Simulation summary

| Crystal | Symmetry | Case | Theory | Ionization energy [eV] |
|---|---|---|---|---|
| Ag$_{2}$CdSiS$_{3}$Se | Cm | (010) slab, film 7.8 angstroms in thickness | WC | 5.86 |